DFT results

We ran HSE06 on CsInBiH(11-20) (P3m1) (film thickness 4.8 Å) and found that its ionization potential is 3.98 eV.